{"formula": "wurtzite beryllium telluride (11-20) surface", "case": "8.0 Å thick film", "xc": "PBEsol", "conduction band minimum below the vacuum level [eV]": 3.22}
{"formula": "perovskite KMgF3", "sg": "Pm-3m", "xc": "r2SCAN+D3(BJ)", "remark": "doubtful", "harmonic average of the effective mass of holes over crystal directions [m_e]": 2.495}